DFT results

Crystal	Symmetry	System	Theory	Result
hexagonal Mo4InGeC2	P-6m2	Cl_C defect, 1 of 8 replaced	PBEsol	electronic DOS in a window of about ±0.4 eV centered on the Fermi energy 0.578 states/eV per atom
cubic ScHfIrCo	F-43m	(110) surface plane, 9.0 Å thick	r2SCAN	electronic DOS in a window of about ±0.2 eV centered on the Fermi energy 0.550 states/eV per atom; spin polarisation in the vicinity of the Fermi level -6.91 %; largest local magnetic moment (spin contribution) 1.484 Bohr magnetons